First-principles data

Compound & Symmetry & Theory & Mixing energy relative to TiCl₄ and TiBr₄ in the C2/c structure [meV per atom] \\
\hline
TiBrCl₃ & P1, No. 1 & r2SCAN+D3(BJ) & 3.002 \\